Simulation summary

PtNiGe₂, slab model of the (010) surface, approximately 11 Å thick, indexed in the ordered unit cell, with Si on the outermost Ge sites / r2SCAN+SOC / DOS within ~0.2 eV of EF: 0.356 states/eV per atom